## monoclinic zirconia (space group P2$_1$/c), In$_\text{Zr}$ defect, charge +1, spin 1, about C1 symmetry, nucleus: Zr with 7 O at 2.08 to 2.21 Å, 3.75 Å from the atom with the most spin
PBEsol on HSE06 geometries results
remark: a lower, rearranged state exists; the isotropic part lacks core polarization
axial ⁹¹Zr hyperfine coupling b (A∥ = a + 2b): -0.21 MHz